Simulation summary

Calculations on orthorhombic ordered W₀.₂₅Mo₀.₇₅Te₂ (space group Imm2) (+1.5% axial strain in the [001] direction) with HSE06 yield a calculated band gap of 1.12 eV.

With GW (G0W0 from PBE), we obtain for cubic LaAlO3 (space group Pm-3m) (-1.5% biaxial strain in the (001) plane) a calculated minimum direct energy gap of 4.620 eV. In experiments on unstrained LaAlO3 (perovskite, R-3c), the band gap is 5.6 eV.

With LDA, we obtain for rhombohedral titanium niobium selenide (TiNb₂Se₆) (space group R3̄) a N(E) within ~0.2 eV of EF of 0.557 states/eV per atom.

Calculations on monoclinic lanthanum yttrium scandium oxide (La₂YScO₆) (space group Pm) with PBE (remark: without LO-TO splitting) yield an ω_max(Γ) of 570 cm^-1.

Calculations on SnGeSi2O8 (space group P3) (at 4 GPa) with LAK yield a calculated minimum direct energy gap of 3.841 eV.

With PBEsol, we obtain for rhombohedral HgZnSSe (space group R3m) (+3% biaxial strain in (0001), no Poisson relaxation) an elastic strain energy of 15.42 meV/atom and a direction-averaged in-plane stress σip (positive for tension) of 3.351 GPa.

With r2SCAN, we obtain for monoclinic Cd₄SSeTe₂ (space group Pm) a mh* (harmonic average over directions) of 0.270 mₑ.

Calculations on fluorite-type Al₂Au with PBE yield a lowest zone-centre optic mode frequency (negative when imaginary) of 220.3 cm^-1.